Calculations on Pb₃(PF₆)F₅ (space group Amm2, orthorhombic) with TASK yield a computed excess of the least direct gap over the band gap in TASK of 0.02 eV.
With TASK, we obtain for Sr₂BrCl₃ (space group Pn3̄m, cubic) a computed excess of the least direct gap over the band gap in TASK of 0.00 eV.
Calculations on AgInSnS₄ (space group I4̄, tetragonal) with TASK yield a computed excess of the least direct gap over the band gap in TASK of 0.00 eV.
Calculations on Lu₃AlO₆ (space group Cmc2₁, orthorhombic) with TASK yield a computed excess of the least direct gap over the band gap in TASK of 0.08 eV.
With TASK, we obtain for NaInS₂ (space group R3̄m, rhombohedral) a computed excess of the least direct gap over the band gap in TASK of 0.23 eV.
Calculations on NaF₂(BF₄) (space group P1̄, triclinic) with TASK yield a computed excess of the least direct gap over the band gap in TASK of 0.01 eV.
Calculations on K₂GaF₅ (space group P4/mmm, tetragonal) with TASK yield a computed excess of the least direct gap over the band gap in TASK of 0.02 eV.
With TASK, we obtain for LiBaF3 (space group Pm-3m) a computed excess of the least direct gap over the band gap in TASK of 0.00 eV.